formula	case	functional	remark	initial-state O 1s binding-energy shift (relative to its element's mean in the defect-free film) [eV]	initial-state O 1s binding-energy shift (relative to the same atom without the defect) [eV]
amorphous InGaZnO4 of low density (4.75 g/cm³)	O atom (neighbours Ga at 1.81 Å (which has 3 O), Ga at 1.91 Å (4 O), In at 2.22 Å (5 O); 3.14 Å from the defect) at an O vacancy (charge +2; the missing O was bonded to 1 In and 1 Ga; nearest metals In at 2.4 Å, Ga at 2.5 Å, In at 3.0 Å, Ga at 3.3 Å and Zn at 3.3 Å)	r²SCAN	not checked against measurements; a learned potential made the glass; includes a lasting rearrangement of the glass; without the cell's charged background, about 0.2 eV higher per unit of positive charge; with the core hole its sign may differ	0.96	0.90